Relaxed structures from a DFT study of Ag on Ti's site at the top of the slip by 1/3[-12-10] on (10-10) in Ti (P63/mmc)

They can include metastable forms and reference structures, such as a clean host or a free molecule. Learned potentials proposed many of the starting structures, and made any amorphous part.

A guest at one site (AgTi143, net moment 1.6 μB), relaxed in r2SCAN with the slip held:
144
Lattice="5.8718 -9.2776 0 5.8718 9.2776 0 0.4404 0 23.0666" pbc="T T T"
Ti 5.874 -5.799 0.774
Ti 2.936 -1.163 0.772
Ti 5.87 -1.16 0.773
Ti 8.807 -1.157 0.772
Ti 2.936 3.482 0.772
Ti 5.87 3.479 0.773
Ti 8.807 3.477 0.772
Ti 5.874 8.119 0.774
Ti 4.405 -3.483 1.64
Ti 7.34 -3.477 1.642
Ti 1.471 1.16 1.636
Ti 4.401 1.16 1.636
Ti 7.337 1.16 1.646
Ti 10.275 1.16 1.644
Ti 4.405 5.803 1.64
Ti 7.34 5.797 1.642
Ti 4.401 -5.799 3.319
Ti 7.339 -5.803 3.309
Ti 1.467 -1.156 3.309
Ti 4.407 -1.16 3.301
Ti 7.34 -1.163 3.319
Ti 10.273 -1.16 3.319
Ti 4.407 3.48 3.301
Ti 7.34 3.482 3.319
Ti 5.865 -8.118 4.197
Ti 2.939 -3.481 4.2
Ti 5.873 -3.481 4.205
Ti 8.811 -3.477 4.2
Ti 2.944 1.16 4.2
Ti 5.868 1.16 4.203
Ti 8.801 1.16 4.206
Ti 5.873 5.801 4.205
Ti 5.88 -5.801 5.848
Ti 2.936 -1.184 5.839
Ti 5.862 -1.16 5.837
Ti 8.81 -1.153 5.847
Ti 2.936 3.504 5.839
Ti 5.862 3.479 5.837
Ti 8.81 3.472 5.847
Ti 5.88 8.12 5.848
Ti 1.489 1.16 6.704
Ti 4.419 -3.478 6.782
Ti 7.34 -3.47 6.771
Ti 4.373 1.16 6.753
Ti 7.313 1.16 6.785
Ti 10.281 1.16 6.773
Ti 4.419 5.797 6.782
Ti 7.34 5.79 6.771
Ti 4.409 -5.798 8.344
Ti 7.363 -5.793 8.323
Ti 1.492 -1.165 8.323
Ti 10.281 -1.16 8.344
Ti 7.324 -1.142 8.325
Ti 7.324 3.461 8.325
Ti 4.391 -1.149 8.356
Ti 4.391 3.468 8.356
Ti 8.801 -3.51 9.343
Ti 2.929 -3.449 9.343
Ti 5.783 -8.118 9.376
Ti 5.899 -3.464 9.404
Ag 2.864 1.16 9.398
Ti 8.827 1.16 9.386
Ti 5.899 5.784 9.404
Ti 5.972 1.16 9.535
Ti 4.846 -5.811 10.999
Ti 7.765 -5.723 11.026
Ti 1.893 -1.235 11.026
Ti 7.752 -1.156 10.971
Ti 10.718 -1.147 10.999
Ti 7.752 3.475 10.971
Ti 4.886 -1.182 11.066
Ti 4.886 3.501 11.066
Ti 6.31 -8.118 12.035
Ti 3.369 -3.495 12.033
Ti 9.241 -3.463 12.033
Ti 3.431 1.16 12.007
Ti 6.299 -3.476 12.071
Ti 6.319 1.16 12.13
Ti 9.23 1.16 12.058
Ti 6.299 5.795 12.071
Ti 6.301 -5.805 13.615
Ti 9.238 -1.167 13.612
Ti 3.383 -1.149 13.59
Ti 3.383 3.468 13.59
Ti 9.238 3.486 13.612
Ti 6.301 8.124 13.615
Ti 6.327 -1.169 13.656
Ti 6.327 3.488 13.656
Ti 1.923 1.16 14.508
Ti 10.715 1.16 14.538
Ti 4.836 -3.474 14.55
Ti 7.783 -3.497 14.55
Ti 4.831 1.16 14.559
Ti 7.79 1.16 14.572
Ti 4.836 5.793 14.55
Ti 7.783 5.816 14.55
Ti 4.842 -5.8 16.182
Ti 7.785 -5.807 16.178
Ti 1.913 -1.151 16.178
Ti 4.837 -1.161 16.192
Ti 7.785 -1.167 16.194
Ti 10.714 -1.158 16.182
Ti 4.837 3.481 16.192
Ti 7.785 3.486 16.194
Ti 6.314 -8.118 17.061
Ti 3.374 -3.479 17.077
Ti 6.312 -3.481 17.069
Ti 9.246 -3.479 17.077
Ti 3.376 1.16 17.076
Ti 6.311 1.16 17.074
Ti 9.251 1.16 17.083
Ti 6.312 5.8 17.069
Ti 6.312 -5.801 18.742
Ti 3.374 -1.158 18.749
Ti 6.312 -1.161 18.748
Ti 3.374 3.478 18.749
Ti 6.312 3.48 18.748
Ti 6.312 8.12 18.742
Ti 9.25 -1.161 18.751
Ti 9.25 3.481 18.751
Ti 4.845 -3.479 19.615
Ti 7.779 -3.479 19.616
Ti 1.907 1.16 19.614
Ti 4.845 1.16 19.615
Ti 7.781 1.16 19.615
Ti 10.717 1.16 19.615
Ti 4.845 5.798 19.615
Ti 7.779 5.799 19.616
Ti 4.846 -5.798 21.297
Ti 7.779 -5.799 21.296
Ti 1.907 -1.159 21.296
Ti 4.844 -1.16 21.297
Ti 7.78 -1.161 21.297
Ti 10.718 -1.16 21.297
Ti 4.844 3.479 21.297
Ti 7.78 3.48 21.297
Ti 6.311 -8.118 22.157
Ti 3.376 -3.48 22.156
Ti 6.313 -3.479 22.158
Ti 9.248 -3.478 22.156
Ti 3.376 1.16 22.157
Ti 6.314 1.16 22.158
Ti 9.248 1.16 22.157
Ti 6.313 5.799 22.158

A guest at one site (AgTi143, net moment 1.6 μB), relaxed in r2SCAN with the slip held:
144
Lattice="5.8718 -9.2776 0 5.8718 9.2776 0 0.4404 0 23.0666" pbc="T T T"
Ti 5.866 -5.799 0.781
Ti 2.933 -1.158 0.773
Ti 5.877 -1.16 0.777
Ti 8.805 -1.161 0.773
Ti 2.939 3.479 0.784
Ti 5.866 3.479 0.779
Ti 8.811 3.479 0.777
Ti 5.877 8.118 0.777
Ti 4.404 -3.472 1.645
Ti 7.341 -3.491 1.649
Ti 1.469 1.171 1.649
Ti 4.402 1.157 1.649
Ti 7.34 1.161 1.644
Ti 10.276 1.153 1.645
Ti 4.402 5.801 1.649
Ti 7.34 5.797 1.644
Ti 4.401 -5.799 3.307
Ti 1.475 -1.153 3.304
Ti 4.403 -1.157 3.33
Ti 7.347 -1.166 3.304
Ti 10.275 -1.163 3.33
Ti 4.402 3.479 3.32
Ti 7.336 3.479 3.319
Ti 7.336 -5.799 3.353
Ti 5.869 -8.119 4.205
Ti 2.93 -3.479 4.2
Ti 5.869 -3.478 4.205
Ti 8.808 -3.489 4.219
Ti 2.936 1.17 4.219
Ti 5.88 1.157 4.2
Ti 8.802 1.159 4.2
Ti 5.88 5.801 4.2
Ti 5.808 -5.799 5.832
Ti 5.9 -1.174 5.836
Ti 8.797 -1.171 5.835
Ti 2.925 -1.149 5.835
Ti 5.868 3.479 5.847
Ti 8.799 3.479 5.847
Ti 5.9 8.132 5.836
Ti 2.978 3.479 5.899
Ti 4.386 -3.455 6.758
Ti 7.336 -3.515 6.787
Ti 4.431 1.133 6.767
Ti 10.258 1.135 6.758
Ti 1.464 1.195 6.787
Ti 7.334 1.153 6.768
Ti 4.431 5.825 6.767
Ti 7.334 5.805 6.768
Ti 4.427 -5.799 8.326
Ti 7.353 -1.205 8.303
Ti 1.481 -1.114 8.303
Ti 4.373 3.479 8.334
Ti 7.335 3.479 8.318
Ag 7.288 -5.799 8.416
Ti 4.422 -1.16 8.353
Ti 10.294 -1.16 8.353
Ti 2.94 -3.49 9.348
Ti 8.812 1.171 9.348
Ti 5.835 -8.172 9.399
Ti 5.835 -3.425 9.399
Ti 8.842 -3.433 9.352
Ti 2.971 1.114 9.352
Ti 5.87 1.19 9.412
Ti 5.87 5.768 9.412
Ti 4.856 -5.799 11.027
Ti 4.842 -1.151 11.02
Ti 7.755 -1.176 10.973
Ti 10.714 -1.168 11.02
Ti 1.883 -1.144 10.973
Ti 4.857 3.479 11.049
Ti 7.784 3.479 10.979
Ti 7.805 -5.799 11.064
Ti 3.369 -3.472 12.025
Ti 9.248 -3.489 12.023
Ti 3.376 1.17 12.023
Ti 9.241 1.153 12.025
Ti 6.31 -8.12 12.052
Ti 6.31 -3.477 12.052
Ti 6.322 1.159 12.069
Ti 6.322 5.799 12.069
Ti 6.312 -5.799 13.63
Ti 3.368 -1.156 13.604
Ti 6.315 -1.164 13.618
Ti 9.239 -1.164 13.604
Ti 3.385 3.479 13.633
Ti 6.321 3.479 13.636
Ti 9.242 3.479 13.608
Ti 6.315 8.122 13.618
Ti 4.84 -3.478 14.537
Ti 7.783 -3.485 14.543
Ti 1.911 1.165 14.543
Ti 4.845 1.157 14.543
Ti 10.712 1.159 14.537
Ti 4.845 5.801 14.543
Ti 7.782 1.158 14.553
Ti 7.782 5.8 14.553
Ti 4.839 -5.799 16.182
Ti 7.78 -5.799 16.191
Ti 1.91 -1.156 16.182
Ti 4.841 -1.16 16.182
Ti 7.781 -1.163 16.182
Ti 10.713 -1.159 16.182
Ti 4.848 3.479 16.187
Ti 7.785 3.479 16.193
Ti 6.311 -8.118 17.068
Ti 3.377 -3.477 17.077
Ti 6.311 -3.479 17.068
Ti 9.248 -3.481 17.072
Ti 3.376 1.161 17.072
Ti 6.312 1.159 17.073
Ti 9.249 1.158 17.077
Ti 6.312 5.8 17.073
Ti 6.309 -5.799 18.746
Ti 3.375 -1.158 18.746
Ti 6.313 -1.161 18.745
Ti 9.247 -1.161 18.746
Ti 6.311 3.479 18.749
Ti 9.25 3.479 18.749
Ti 6.313 8.12 18.745
Ti 3.379 3.479 18.751
Ti 4.844 -3.477 19.617
Ti 7.78 -3.482 19.615
Ti 1.908 1.163 19.615
Ti 4.845 1.158 19.617
Ti 7.78 1.16 19.616
Ti 10.716 1.158 19.617
Ti 4.845 5.8 19.617
Ti 7.78 5.798 19.616
Ti 4.845 -5.799 21.297
Ti 7.779 -5.799 21.305
Ti 1.909 -1.159 21.295
Ti 4.844 -1.16 21.301
Ti 7.78 -1.161 21.295
Ti 10.716 -1.16 21.301
Ti 4.844 3.479 21.298
Ti 7.78 3.479 21.301
Ti 6.313 -8.118 22.163
Ti 3.376 -3.479 22.159
Ti 6.313 -3.479 22.163
Ti 9.248 -3.481 22.162
Ti 3.376 1.162 22.162
Ti 6.311 1.159 22.161
Ti 9.248 1.16 22.159
Ti 6.311 5.799 22.161

A guest at one site (AgTi143, net moment 0.7 μB), relaxed in r2SCAN with the slip held:
144
Lattice="5.8718 -9.2776 0 5.8718 9.2776 0 0.4404 0 23.0666" pbc="T T T"
Ti 5.87 -5.801 0.768
Ti 2.938 -1.158 0.766
Ti 5.874 -1.162 0.781
Ti 8.805 -1.163 0.777
Ti 2.938 3.478 0.766
Ti 5.874 3.482 0.781
Ti 8.805 3.482 0.777
Ti 5.87 8.12 0.768
Ti 4.403 -3.478 1.645
Ti 7.341 -3.475 1.642
Ti 1.47 1.16 1.647
Ti 4.409 1.16 1.642
Ti 7.341 1.16 1.649
Ti 10.267 1.16 1.639
Ti 4.403 5.797 1.645
Ti 7.341 5.795 1.642
Ti 4.408 -5.797 3.309
Ti 7.341 -5.766 3.309
Ti 1.469 -1.192 3.309
Ti 4.396 -1.158 3.314
Ti 10.28 -1.161 3.309
Ti 7.342 -1.143 3.327
Ti 4.396 3.477 3.314
Ti 7.342 3.463 3.327
Ti 5.896 -8.118 4.145
Ti 2.945 -3.484 4.21
Ti 5.864 -3.468 4.203
Ti 8.817 -3.474 4.21
Ti 2.907 1.16 4.162
Ti 5.844 1.16 4.225
Ti 8.838 1.16 4.231
Ti 5.864 5.787 4.203
Ti 5.855 -5.8 5.84
Ti 5.855 8.119 5.84
Ti 2.952 -1.162 5.862
Ti 5.868 -1.158 5.85
Ti 8.812 -1.161 5.851
Ti 2.952 3.482 5.862
Ti 5.868 3.478 5.85
Ti 8.812 3.481 5.851
Ti 7.327 -3.53 6.744
Ag 1.456 1.16 6.711
Ti 7.327 5.85 6.744
Ti 4.415 -3.47 6.777
Ti 7.335 1.16 6.769
Ti 10.262 1.16 6.848
Ti 4.415 5.789 6.777
Ti 4.438 1.16 6.852
Ti 7.33 -5.767 8.309
Ti 1.458 -1.191 8.309
Ti 7.339 -1.157 8.298
Ti 7.339 3.476 8.298
Ti 4.378 -5.756 8.38
Ti 4.44 -1.177 8.414
Ti 10.25 -1.202 8.38
Ti 4.44 3.497 8.414
Ti 2.904 -3.463 9.329
Ti 8.776 -3.495 9.329
Ti 2.911 1.16 9.275
Ti 5.834 -8.118 9.364
Ti 8.81 1.16 9.352
Ti 5.918 -3.48 9.455
Ti 5.903 1.16 9.467
Ti 5.918 5.799 9.455
Ti 7.766 -5.826 10.914
Ti 7.746 -1.179 10.939
Ti 1.894 -1.132 10.914
Ti 7.746 3.498 10.939
Ti 4.857 -5.802 11.057
Ti 4.88 -1.159 11.099
Ti 10.729 -1.156 11.057
Ti 4.88 3.479 11.099
Ti 6.328 -8.118 12.034
Ti 3.356 -3.476 12.012
Ti 9.228 -3.483 12.012
Ti 3.384 1.16 11.997
Ti 9.214 1.16 12.035
Ti 6.325 -3.491 12.094
Ti 6.339 1.16 12.108
Ti 6.325 5.81 12.094
Ti 6.325 -5.81 13.624
Ti 3.361 -1.156 13.609
Ti 6.332 -1.162 13.645
Ti 9.23 -1.165 13.606
Ti 3.361 3.475 13.609
Ti 6.332 3.482 13.645
Ti 9.23 3.485 13.606
Ti 6.325 8.13 13.624
Ti 4.841 -3.478 14.533
Ti 1.915 1.16 14.541
Ti 4.842 1.16 14.538
Ti 10.711 1.16 14.522
Ti 4.841 5.798 14.533
Ti 7.781 -3.484 14.56
Ti 7.787 1.16 14.574
Ti 7.781 5.803 14.56
Ti 4.84 -5.8 16.173
Ti 7.783 -5.803 16.19
Ti 1.911 -1.155 16.19
Ti 4.841 -1.16 16.18
Ti 7.785 -1.164 16.199
Ti 10.711 -1.158 16.173
Ti 4.841 3.48 16.18
Ti 7.785 3.483 16.199
Ti 6.309 -8.118 17.063
Ti 3.38 -3.478 17.077
Ti 6.308 -3.481 17.07
Ti 9.252 -3.481 17.077
Ti 3.379 1.16 17.075
Ti 6.31 1.16 17.072
Ti 9.253 1.16 17.082
Ti 6.308 5.8 17.07
Ti 6.309 -5.801 18.743
Ti 3.378 -1.159 18.747
Ti 6.31 -1.161 18.747
Ti 9.251 -1.162 18.749
Ti 3.378 3.478 18.747
Ti 6.31 3.48 18.747
Ti 9.251 3.481 18.749
Ti 6.309 8.12 18.743
Ti 4.845 -3.478 19.618
Ti 7.779 -3.479 19.613
Ti 1.908 1.16 19.613
Ti 4.846 1.16 19.617
Ti 7.78 1.16 19.614
Ti 10.715 1.16 19.617
Ti 4.845 5.798 19.618
Ti 7.779 5.798 19.613
Ti 4.847 -5.799 21.299
Ti 7.779 -5.796 21.296
Ti 1.908 -1.163 21.296
Ti 4.843 -1.159 21.3
Ti 7.78 -1.158 21.297
Ti 10.719 -1.159 21.299
Ti 4.843 3.478 21.3
Ti 7.78 3.477 21.297
Ti 6.317 -8.118 22.158
Ti 3.377 -3.481 22.157
Ti 6.312 -3.476 22.16
Ti 9.248 -3.477 22.157
Ti 3.372 1.16 22.158
Ti 6.311 1.16 22.165
Ti 9.249 1.16 22.163
Ti 6.312 5.795 22.16

A guest at one site (AgTi143), relaxed in r2SCAN with the slip held:
144
Lattice="5.8718 -9.2776 0 5.8718 9.2776 0 0.4404 0 23.0666" pbc="T T T"
Ti 5.863 -5.799 0.725
Ti 5.88 3.479 0.724
Ti 5.872 -1.159 0.785
Ti 8.808 -1.229 0.766
Ti 2.936 -1.09 0.766
Ag 2.935 3.479 0.786
Ti 8.808 3.479 0.774
Ti 5.872 8.118 0.785
Ti 4.398 -3.477 1.628
Ti 7.346 1.157 1.628
Ti 10.27 1.157 1.628
Ti 7.346 5.801 1.628
Ti 7.332 -3.466 1.653
Ti 1.46 1.147 1.653
Ti 4.411 1.148 1.653
Ti 4.411 5.811 1.653
Ti 4.43 -5.799 3.291
Ti 7.378 -5.799 3.348
Ti 1.47 -1.175 3.311
Ti 4.402 -1.176 3.311
Ti 7.341 -1.144 3.311
Ti 10.274 -1.144 3.311
Ti 4.365 3.479 3.349
Ti 7.314 3.479 3.291
Ti 5.882 -8.119 4.201
Ti 2.936 -3.498 4.198
Ti 5.882 -3.478 4.201
Ti 8.808 -3.444 4.225
Ti 2.936 1.125 4.225
Ti 5.862 1.159 4.2
Ti 8.808 1.179 4.198
Ti 5.862 5.799 4.2
Ti 5.872 -5.799 5.838
Ti 2.936 -1.167 5.846
Ti 5.872 -1.16 5.838
Ti 8.808 -1.152 5.846
Ti 2.935 3.479 5.842
Ti 5.872 3.479 5.837
Ti 8.808 3.479 5.834
Ti 5.872 8.118 5.838
Ti 4.403 -3.479 6.765
Ti 7.337 -3.479 6.786
Ti 1.465 1.159 6.786
Ti 4.407 1.159 6.786
Ti 7.341 1.159 6.765
Ti 10.275 1.16 6.765
Ti 4.407 5.799 6.786
Ti 7.341 5.799 6.765
Ti 4.405 -5.799 8.337
Ti 7.34 -5.799 8.344
Ti 1.467 -1.164 8.343
Ti 4.405 -1.164 8.342
Ti 7.339 -1.156 8.343
Ti 10.277 -1.156 8.342
Ti 4.402 3.479 8.341
Ti 7.339 3.479 8.334
Ti 5.871 -8.118 9.384
Ti 2.935 -3.483 9.382
Ti 5.871 -3.479 9.384
Ti 8.808 -3.477 9.386
Ti 2.937 1.158 9.386
Ti 5.872 1.162 9.385
Ti 8.807 1.163 9.382
Ti 5.872 5.796 9.385
Ti 4.845 -5.799 11.007
Ti 7.783 -5.799 11.013
Ti 1.908 -1.162 11.009
Ti 4.844 -1.162 11.008
Ti 7.78 -1.157 11.009
Ti 10.716 -1.157 11.008
Ti 4.843 3.479 11.01
Ti 7.778 3.479 11.004
Ti 3.376 -3.481 12.048
Ti 9.248 1.161 12.048
Ti 6.314 -8.118 12.05
Ti 6.314 -3.479 12.05
Ti 9.249 -3.48 12.052
Ti 3.377 1.161 12.052
Ti 6.31 1.16 12.051
Ti 6.31 5.799 12.051
Ti 6.313 -5.799 13.62
Ti 3.376 -1.159 13.617
Ti 6.312 -1.16 13.621
Ti 9.248 -1.16 13.617
Ti 3.377 3.479 13.625
Ti 6.312 3.479 13.619
Ti 9.248 3.479 13.622
Ti 6.312 8.118 13.621
Ti 4.845 -3.479 14.547
Ti 7.779 1.159 14.547
Ti 10.717 1.159 14.547
Ti 7.779 5.799 14.547
Ti 7.78 -3.481 14.552
Ti 1.909 1.161 14.552
Ti 4.844 1.161 14.553
Ti 4.844 5.797 14.553
Ti 4.849 -5.799 16.188
Ti 7.778 -5.799 16.197
Ti 1.912 -1.16 16.188
Ti 4.841 -1.16 16.188
Ti 7.784 -1.16 16.188
Ti 10.713 -1.16 16.188
Ti 4.847 3.479 16.197
Ti 7.775 3.479 16.188
Ti 6.315 -8.122 17.076
Ti 3.376 -3.481 17.073
Ti 6.315 -3.475 17.076
Ti 9.248 -3.489 17.081
Ti 3.376 1.17 17.081
Ti 6.31 1.155 17.077
Ti 9.248 1.161 17.073
Ti 6.31 5.803 17.077
Ti 6.311 -5.799 18.748
Ti 9.248 -1.17 18.737
Ti 3.376 -1.15 18.737
Ti 6.314 3.479 18.748
Ti 9.248 3.479 18.75
Ti 6.312 -1.16 18.76
Ti 3.377 3.479 18.785
Ti 6.312 8.118 18.76
Ti 4.834 -3.478 19.606
Ti 7.776 -3.481 19.624
Ti 1.904 1.162 19.624
Ti 4.848 1.161 19.624
Ti 7.79 1.158 19.606
Ti 10.706 1.158 19.606
Ti 4.848 5.797 19.624
Ti 7.79 5.8 19.606
Ti 4.845 -5.799 21.296
Ti 7.735 -5.799 21.323
Ti 1.924 -1.16 21.294
Ti 4.829 -1.16 21.294
Ti 7.796 -1.159 21.294
Ti 10.701 -1.159 21.294
Ti 4.889 3.479 21.322
Ti 7.779 3.479 21.296
Ti 6.299 -8.148 22.143
Ti 6.299 -3.449 22.143
Ti 6.325 1.129 22.143
Ti 6.325 5.829 22.143
Ti 3.376 -3.48 22.16
Ti 9.248 -3.475 22.154
Ti 3.377 1.156 22.154
Ti 9.248 1.16 22.16

A guest at one site (AgTi143, net moment 0.1 μB), relaxed in r2SCAN with the slip held:
144
Lattice="5.8718 -9.2776 0 5.8718 9.2776 0 0.4404 0 23.0666" pbc="T T T"
Ti 5.845 3.479 0.747
Ti 8.835 3.479 0.748
Ti 5.912 -5.799 0.806
Ti 2.934 -1.175 0.768
Ti 5.874 -1.145 0.769
Ti 8.806 -1.145 0.768
Ti 2.894 3.479 0.805
Ti 5.874 8.103 0.769
Ti 4.414 -3.479 1.639
Ti 4.394 1.159 1.639
Ti 7.34 1.18 1.638
Ti 10.286 1.159 1.639
Ti 4.394 5.799 1.639
Ti 7.34 5.778 1.638
Ti 7.34 -3.444 1.663
Ti 1.468 1.124 1.663
Ti 4.403 -5.799 3.311
Ti 7.339 -5.799 3.315
Ti 1.468 -1.165 3.32
Ti 4.404 -1.16 3.312
Ti 7.34 -1.154 3.32
Ti 10.276 -1.159 3.312
Ti 4.405 3.479 3.31
Ti 7.34 3.479 3.309
Ti 5.869 -8.117 4.217
Ti 2.935 -3.478 4.199
Ti 5.869 -3.48 4.217
Ti 8.811 -3.48 4.217
Ti 2.939 1.16 4.217
Ti 5.872 1.159 4.198
Ti 8.807 1.159 4.199
Ti 5.872 5.8 4.198
Ti 5.874 -5.799 5.847
Ti 2.937 -1.164 5.844
Ti 5.871 -1.155 5.844
Ti 8.809 -1.155 5.844
Ti 2.933 3.479 5.846
Ti 5.869 3.479 5.835
Ti 8.809 3.479 5.837
Ti 5.871 8.113 5.844
Ti 4.405 -3.48 6.775
Ti 7.34 -3.476 6.776
Ti 1.468 1.156 6.776
Ti 4.403 1.16 6.775
Ti 7.34 1.163 6.772
Ti 10.277 1.161 6.775
Ti 4.403 5.799 6.775
Ti 7.34 5.795 6.772
Ti 4.4 -5.799 8.346
Ti 7.34 -5.799 8.347
Ti 1.469 -1.161 8.344
Ti 4.404 -1.16 8.344
Ti 7.341 -1.159 8.344
Ti 10.276 -1.159 8.344
Ti 4.407 3.479 8.34
Ti 7.338 3.479 8.34
Ti 5.871 -8.116 9.387
Ti 2.934 -3.478 9.383
Ti 5.871 -3.481 9.387
Ti 8.81 -3.481 9.39
Ti 2.938 1.161 9.39
Ti 5.872 1.158 9.384
Ti 8.806 1.159 9.383
Ti 5.872 5.8 9.384
Ti 4.848 -5.799 11.014
Ti 7.782 -5.799 11.018
Ti 1.908 -1.159 11.01
Ti 4.844 -1.159 11.011
Ti 7.78 -1.16 11.01
Ti 10.716 -1.16 11.011
Ti 4.84 3.479 11.005
Ti 7.78 3.479 11.01
Ti 3.377 -3.479 12.048
Ti 6.311 1.16 12.048
Ti 9.249 1.16 12.048
Ti 6.311 5.798 12.048
Ti 6.313 -8.116 12.053
Ti 6.313 -3.481 12.053
Ti 9.248 -3.48 12.056
Ti 3.376 1.161 12.056
Ti 6.311 -5.799 13.631
Ti 3.374 -1.16 13.621
Ti 6.315 -1.16 13.62
Ti 9.245 -1.159 13.621
Ti 3.379 3.479 13.63
Ti 6.308 3.479 13.62
Ti 9.251 3.479 13.621
Ti 6.315 8.118 13.62
Ti 4.846 -3.475 14.549
Ti 4.843 1.155 14.55
Ti 7.78 1.16 14.545
Ti 10.717 1.156 14.549
Ti 4.843 5.803 14.55
Ti 7.78 5.798 14.545
Ti 7.781 -3.489 14.555
Ti 1.909 1.17 14.555
Ti 4.842 -5.799 16.186
Ti 7.78 -5.799 16.225
Ti 1.908 -1.151 16.176
Ti 4.844 -1.16 16.199
Ti 7.78 -1.169 16.176
Ti 10.716 -1.16 16.199
Ti 4.846 3.479 16.186
Ti 7.78 3.479 16.187
Ti 6.308 -8.116 17.08
Ti 3.366 -3.477 17.064
Ti 6.308 -3.481 17.08
Ti 9.252 -3.481 17.081
Ti 3.38 1.161 17.081
Ti 6.323 1.158 17.064
Ti 9.238 1.158 17.064
Ti 6.323 5.8 17.064
Ti 3.361 -1.16 18.743
Ti 6.328 -1.16 18.743
Ti 9.233 -1.159 18.743
Ti 6.311 3.479 18.744
Ti 9.249 3.479 18.743
Ti 6.328 8.118 18.743
Ti 6.266 -5.799 18.77
Ti 3.423 3.479 18.77
Ti 7.781 -3.475 19.61
Ti 4.83 -3.448 19.6
Ti 4.859 1.128 19.6
Ti 10.701 1.128 19.6
Ti 1.909 1.155 19.61
Ti 7.78 1.161 19.616
Ti 4.859 5.83 19.6
Ti 7.78 5.797 19.616
Ti 4.835 -5.799 21.246
Ti 4.853 3.479 21.245
Ag 7.779 -5.799 21.303
Ti 4.844 -1.16 21.31
Ti 7.781 -1.228 21.289
Ti 10.716 -1.159 21.31
Ti 1.909 -1.091 21.289
Ti 7.78 3.479 21.297
Ti 3.371 -3.476 22.144
Ti 6.318 1.157 22.144
Ti 9.242 1.157 22.144
Ti 6.318 5.801 22.144
Ti 6.306 -8.128 22.167
Ti 6.306 -3.469 22.167
Ti 9.255 -3.469 22.166
Ti 3.383 1.15 22.166
